GGA-PBEsol gives FeZnGe2O6 (R3) an average DOS within approximately ±0.2 eV of the Fermi level of 0.491 states/eV per atom, a spin polarization around the Fermi energy of -98.09 % and a maximum local spin moment of 3.473 μB.

DD-RSH-CAM predicts that C8H9N3O2Se2 (P-1) (keeping the C8H9N3O2S2 lattice) has a computed minimum direct energy gap of 4.608 eV.